Computed values

Task: estimate the DD-r2SCAN result for Mg on the Si site paired with C on the N site in β-silicon nitride [P6₃/m, #176] (in its lowest form at each charge) (remark: the pair may not be bound; the supercell may bias an open shell's anisotropy; not checked against measurements).
Answer: dE_f/dε_∥ ((001) biaxial strain, tension positive, charge state -2, E_F = E_VBM) -270 meV/%, dE_f/dε for uniaxial stress ∥ [100] (ε > 0 in tension, q = -2, E_F = E_VBM, min. over orientations) -119 meV/% and formation energy change per unit tensile strain under [100] uniaxial stress, highest value over orientations, q = -2, E_F at the valence band maximum -38 meV/%

Q: What does CCSD(T)//ωB97X-D3(BJ) give for the gas-phase dissociation ZnMe(OAc) → ZnMe + OAc (remark: not checked against measurements)?
A: The BDE(0 K) is 4.80 eV.

Q: What does transition-state theory with Eckart tunneling on ωB97M-V//ωB97X-D3(BJ) give for the gas-phase protolysis WOCl3F + HF → WOCl2F2 + HCl (remark: this method missed its lab check on rates)?
A: The high-pressure-limit log₁₀(reaction efficiency per collision) at 100 °C is -7.1, the high-pressure-limit log₁₀(reaction efficiency per collision) at 200 °C is -6.5, the high-pressure-limit log₁₀(reaction efficiency per collision) at 300 °C is -6.1 and the high-pressure-limit log₁₀(reaction efficiency per collision) at 400 °C is -5.8.

Task: estimate the r2SCAN on r2SCAN+rVV10 geometries result for the adsorbed product of the step InMe3 → InMe2* + Me* on adsorbate-free W (110) facet (coverage 0.88 per nm²) (remark: the product may have lower forms).
Answer: work function with the adsorbate present 4.46 eV

Task: estimate the RPBE//r2SCAN+rVV10 result for the reaction Cl(g) → Cl(surface) on Si(111) slab with Cl surface coverage of 2.6 atoms per square nanometre, built from the bare (2×2) surface with adatoms and rest atoms (1.53 nm² cell) (remark: r2SCAN+rVV10 missed its lab check on metals; a rebuilt layer, which a real surface needn't reach).
Answer: mean ΔE_rxn from zero up to this coverage -3.73 eV

Task: estimate the HSE06 ΔSCF on r2SCAN geometries result for Y on the Sn site paired with Y on the Sn site in alpha-stannous oxide [P4/nmm, #129] (charge +2, atom: Y with 5 O at 2.19 to 2.29 Å, part of the defect) (remark: such values missed their lab check, which had only other elements).
Answer: Y 3d core-level shift with respect to Y_Sn in the +1 charge state -0.02 eV

Q: What does DD-PBE0 on HSE06 geometries give for Cr on the Al site in w-aluminum nitride (charge -1, spin 2, about C3v symmetry, nucleus: Al with 4 N at 1.86 to 1.91 Å, 3.08 Å from the atom with the most spin, mean of 3 alike) (remark: the isotropic part lacks core polarization)?
A: The isotropic component of the aluminum-27 hyperfine interaction is 4.42 MHz and the ²⁷Al anisotropic hyperfine constant b (A∥ = a + 2b) is 0.58 MHz.

Q: What does ωB97M-V//ωB97X-D3(BJ) give for the gas-phase dissociative electron attachment e⁻ + Te(NH2)(OtBu) → Te(OtBu) + NH2⁻ (remark: not checked against measurements)?
A: The 0 K thermochemical limit for the reaction is 1.72 eV.

Q: What does DFT (r2SCAN) give for an added Pd atom in a-W₄N (relaxed from the largest voids, mean over sites) (remark: a learned potential made the glass)?
A: The Bader charge of Pd at the saddle point of the lowest-barrier hop is -0.77 e, the Bader atomic volume of Pd at the saddle point of the lowest-barrier jump is 16.9 Å3, the local magnetic moment of Pd at the transition state of the lowest-barrier jump is 0 Bohr magnetons and the minimum Pd–neighbour separation at the saddle point of the most facile hop is 2.36 Å.

Q: What does DD-PBE0 on HSE06 geometries give for a C self-interstitial paired with B on a lattice site in cubic diamond (carbon) (charge 0, spin 1/2, about Cs symmetry, nucleus: B with 5 C at 1.54 to 1.89 Å, part of the defect, 1.54 Å from the atom with the most spin)?
A: The isotropic component of the boron-11 hyperfine interaction is -15.4 MHz, the dipolar hyperfine coupling T of ¹¹B (A∥ = a_iso + 2T) is 2.08 MHz, the e²qQ/h for ¹¹B is 1.77 MHz and the local spin population from Voronoi analysis is 0.009 electrons.

Q: What does r2SCAN on r2SCAN+rVV10 geometries give for 2H-WSe₂ (P63/mmc) with a substitutional S_Se density of 6.7×10²⁰ cm⁻³ (2.08% of the Se sublattice) (bulk layered crystal, periodic array of neutral dopants, at the undoped r2SCAN+rVV10 lattice, no spin-orbit coupling) (remark: not checked against measurements)?
A: The number of delocalized host-band carriers per dopant atom is 0.00.

Q: What does rev-vdW-DF2 give for NH₂ on Ir(211) at an initial Cp coverage of 1.6 nm⁻² (1.82 nm² cell) (remark: this method missed its lab check on clean surfaces; the clean surface's cell may differ in width)?
A: The adsorption energy difference from the bare surface (positive if weaker) is 0.19 eV.

Q: What does hybrid DFT (HSE06) give for Mn on the Ga site paired with B on the Ga site in wurtzite gallium(III) nitride (charge +1, spin 3/2, about C1 symmetry, nucleus: B with 4 N at 1.65 to 1.67 Å, part of the defect, 3.15 Å from the atom with the most spin) (remark: in a test radical the isotropic part was over 25% off the all-electron value)?
A: The isotropic component of the boron-11 hyperfine interaction is 5.21 MHz and the dipolar hyperfine coupling T of ¹¹B (A∥ = a_iso + 2T) is 1.01 MHz.

Task: estimate the optB88-vdW//rev-vdW-DF2 result for SiCl₄ adsorbed on the silicon-terminated (112) face of tetragonal WSi₂ already covered with 7.2 nitrogen atoms per square nanometer (1.24 nm² cell) (remark: the same calculation in rev-vdW-DF2 missed its lab check on clean surfaces; the surface itself rearranges).
Answer: E_ads (negative if bound) -0.66 eV and adsorption energy difference from the bare surface (positive if weaker) -0.14 eV

Task: estimate the ωB97M-V/SMD//B3LYP-D4 result for the third transition state in the aqueous cleavage of the Si-N bond of Si(OSiH3)2(NH2)-NHSiH3 (a cluster model of silicon oxynitride) by F⁻ with NH4⁺ (3 further explicit waters, etchant at 1 mol/L, its parts already together, associative path; at this point: Si-O forms).
Answer: Wiberg bond index of the Si–N bond to the leaving group 0.73, intrinsic atomic orbital (IAO) charge on the Si center 1.82 e, IAO partial charge of the leaving nitrogen atom -1.17 e and Wiberg bond order of the Si–O bond being formed 0.12

Q: What does HSE06 + transition-state theory with a kT/h prefactor give for a germanium dangling bond with two Si back-bonds and one Ge back-bond near the SiO₂/Si₀.₂₅Ge₀.₇₅(001) interface, Si₀.₂₅Ge₀.₇₅ relaxed (0.9 Å into the Si0.25Ge0.75 from interface 1, total charge 0, reaction: Ge-H + H2O → Ge-OH + H2) (remark: one path at one site in one model; the reactants have a lower arrangement; not checked against measurements)?
A: The lg(k_f/s⁻¹), ZPE-corrected, at 125 °C is -9.6 and the lg(k_f/s⁻¹), ZPE-corrected, at 400 °C is -0.2.

Task: estimate the DFT (r2SCAN) result for an O atom (bonded to 1 In and 2 Zn; 3.81 Å from the defect) at interstitial H (charge -1; as H on metal; nearest metals Zn at 1.7 Å, In at 2.0 Å, Zn at 2.8 Å, In at 3.3 Å and Zn at 3.4 Å) in amorphous In-Ga-Zn-O (In:Ga:Zn = 1:1:4) (remark: not checked against measurements; a learned potential made the glass; usually not the lowest form at this charge; without the cell's charged background, about 0.2 eV higher per unit of positive charge; with the core hole its sign may differ).
Answer: initial-state contribution to the O 1s binding energy shift from the average over O atoms in the defect-free film -0.14 eV and initial-state ΔBE(O 1s) vs. the same atom without the defect -0.01 eV

Task: estimate the HSE06 ΔSCF on r2SCAN+rVV10 geometries result for a surface Hf atom (bonded to 6 O, and to N of the adsorbate; 1.8 Å below the adsorbate-free surface's top heavy atom; one of 2 alike) beside the adsorbed product of the step O-Hf(C5H5)(NMe2)2* + O → O-Hf(C5H5)(NMe2)(NMeCH2)* + OH (earlier: HfCp(NMe2)3 binds at O-H and loses NMe2 as HNMe2) on OH-terminated m-HfO₂(-111) (terminal OH: 2.3 nm⁻², bridging OH: 2.3 nm⁻²) (coverage 0.76 per nm²) (remark: its lab check passed, but had no case like this; the product may have lower forms; less sure for a transition metal in a compound).
Answer: Hf 4f7/2 relative binding energy (substrate line set to zero) -0.03 eV

Q: What does r2SCAN on HSE06 geometries give for an O self-interstitial paired with Zr on the In site in bixbyite indium sesquioxide (charge 0, spin 1/2, on the In site with 6 O at a mean 2.19 Å, about C1 symmetry, nucleus: O with 1 Zr at 2.08 Å, 1 O at 2.09 Å and 2 In at 2.09 to 2.19 Å, 2.09 Å from the atom with the most spin) (remark: this charge is never the stable one)?
A: The ¹⁷O quadrupole coupling constant is -3.80 MHz and the local spin population from Voronoi analysis is 0.394 electrons.

Task: estimate the DFT-PBEsol result for sulfur diffusion in bulk body-centered cubic molybdenum (remark: the same calculation in r2SCAN missed its lab check).
Answer: energy of substitutional S relative to the lowest-energy S configuration there 0.00 eV and E(S interstitial or interstitialcy) − E(most stable S state there) 2.84 eV

Q: What does TASK give for H interstitial near the o-HfO₂(100)/a-Al₂O₃ interface (3.6 Å into the amorphous Al2O3 from interface 1, bonded to 1 O at charge +1, bonded to 2 Al at charge -1) (remark: one site in one model; a metastable level in HSE06; includes a wider rearrangement of the stack; the same calculation in HSE06 missed its lab check)?
A: The E_t − E_V (+1/0, o-HfO₂) is 5.14 eV.

Q: What does RPBE give for orthorhombic InPd₂ [Pnma, #62]?
A: The unit-cell edge length a is 5.7823 Å, the unit-cell parameter b is 4.3023 Å and the c lattice constant is 8.4587 Å.

Q: What does RPBE//rev-vdW-DF2 give for an adlayer of atomic P on Al-terminated Ni2Al3(10-11) (1.21 nm² cell) (remark: not checked against measurements)?
A: The mean formation energy per adsorbate at 0.8 per nm², against PH₃(g) and H₂(g) is -1.81 eV, the mean formation energy per adsorbate at 2.5 per nm², against PH₃(g) and H₂(g) is -1.77 eV, the mean formation energy per adsorbate at 4.1 per nm², against PH₃(g) and H₂(g) is -1.70 eV, the mean formation energy per adsorbate at 5.0 per nm², against PH₃(g) and H₂(g) is -1.38 eV, the mean formation energy per adsorbate at 6.6 per nm², against PH₃(g) and H₂(g) is -0.94 eV and the mean formation energy per adsorbate at 8.3 per nm², against PH₃(g) and H₂(g) is -0.70 eV.

Task: estimate the hybrid DFT (HSE06) result for Ta on the Zr site paired with Al on the Zr site in monoclinic zirconium oxide (charge +1, spin 1/2, about C1 symmetry, nucleus: Zr with 7 O at 2.04 to 2.36 Å, 2.36 Å from the atom with the most spin) (remark: a lower, rearranged state exists; the isotropic part is numerically unsure by about 3 MHz; the isotropic part lacks core polarization).
Answer: isotropic component of the ⁹¹Zr hyperfine tensor 8.72 MHz

Task: estimate the DFT (r2SCAN) result for H interstitial near the Si(111) interface with SiO₂ (3.4 Å into the amorphous SiO2 from interface 1, bonded to 1 O at charge +1, bonded to 1 Si at charge -1, Fermi level at the VBM of Si, against H2 molecules) (remark: one site in one model; includes a wider rearrangement of the stack; its rebonding leaves an atom further out short of a bond; not checked against measurements).
Answer: E_form(q = -1) 2.32 eV

Task: estimate the r2SCAN+rVV10 result for a bilayer of PtSSe (Se-Pt-S from the bottom) on PtSSe (S-Pt-Se from the bottom) in AbC CaB stacking (sites lettered from the bottom, anions in capitals) (remark: not checked against measurements).
Answer: bilayer energy minus that of the AbC AbC stacking sequence 76.58 meV per unit cell and vdW gap d_vdW (atomic plane to atomic plane) 3.844 Å

Task: estimate the r2SCAN+rVV10 result for a shorted capacitor of polar (Pca21) ZrO2 (001) between Ti-ended TiN(111) electrodes (8 cation planes thick, rock-salt TiN strained to fit the film, abrupt single-domain model, polarization counted from cubic fluorite, with 1/2 O added and 1/2 H added for each outermost cation at its top interface, polarized away from the top interface) (remark: not checked against measurements; a band edge is near the Fermi level in r2SCAN+rVV10, so carriers may spill into the film).
Answer: P_z(film center)/P_z(bulk) 87 %

Q: What does DFT (r2SCAN) give for an H on metal at an O vacancy holding one H (charge -1; with two electrons trapped on metals) in a-In-Ga-O (cation ratio In:Ga = 2:1) (remark: such values missed their lab check, which had only other elements; a learned potential made the glass; most sites may ionize in a larger cell; some sites aren't minima in HSE06; some sites include a lasting rearrangement of the glass; most sites are probably less stable than at charge +1)?
A: The ²H quadrupole coupling e²qQ/h (C_Q), average magnitude over 23 sites is 0.064 MHz, the minimum magnitude of the ²H quadrupolar coupling constant C_Q over 23 sites is 0.031 MHz, the upper end of the range of ²H C_Q magnitudes at 23 sites is 0.095 MHz, the ²H C_Q magnitude std. dev. (1σ, 23 sites) is 0.019 MHz, the ²H NQCC magnitude abs(C_Q), averaged over the 8 sites where it is bonded to 2 In is 0.054 MHz and the average absolute quadrupolar coupling constant C_Q of H-2, 11 sites bonded to 1 In and 1 Ga is 0.076 MHz.

Task: estimate the RPBE//rev-vdW-DF2 result for CH₃N* → CH₂N* + H* on Al/Cu-terminated θ-CuAl₂(101) (remark: not checked against measurements).
Answer: ΔE_r (each adsorbed species calculated separately) 0.98 eV

Task: estimate the PBEsol on HSE06 geometries result for a missing O atom paired with Li on the Ga site in monoclinic gallia (charge +2, spin 1, on the Ga site with 4 O at a mean 1.84 Å and the O site with 3 Ga at a mean 1.91 Å, about Cs symmetry, nucleus: Ga with 6 O at 1.94 to 2.12 Å, 3.45 Å from the atom with the most spin, mean of 2 alike).
Answer: ⁶⁹Ga quadrupolar coupling constant C_Q -19.5 MHz and local spin population from Voronoi analysis -0.001 electrons

Task: estimate the r2SCAN-D4/SMD//B3LYP-D4 result for H₃PO₄-mediated hydrolytic B-O cleavage of B(OH)F-OSi(OH)₃ (a cluster representing borosilicate glass) in water (3 further explicit waters, etchant at 1 mol/L, associative path) (remark: this method missed its lab check; the change with temperature is unreliable; rough, as its top isn't a saddle).
Answer: log10 of the pseudo-first-order Eyring rate constant per bond in s⁻¹ at 80 °C and 1 mol/L etchant 5.8 and log10 of the pseudo-first-order Eyring rate constant per bond in s⁻¹ at 160 °C and 1 mol/L etchant 5.4

Task: estimate the r2SCAN on HSE06 geometries result for a missing Si atom paired with S on the C site in 4H-silicon carbide (4H polytype, charge 0, spin 1, on the hexagonal site of C and the hexagonal site of Si, about Cs symmetry, nucleus: Si with 4 C at 1.82 to 1.92 Å, 3.69 Å from the atom with the most spin, mean of 2 alike).
Answer: local spin population from Voronoi analysis 0.006 electrons